DFT results

* MgAu4P2 (space group P42/mnm): PBEsol+D3 density of states within about 0.4 eV of the Fermi energy 0.184 states/eV per atom
* ZrNbSi$_2$Bi$_2$ (space group No. 99), +1.2% [001] uniaxial strain: GGA-PBEsol total energy per atom referenced to zero strain 1.192 meV/atom, uniaxial stress (tension positive) 1.673 GPa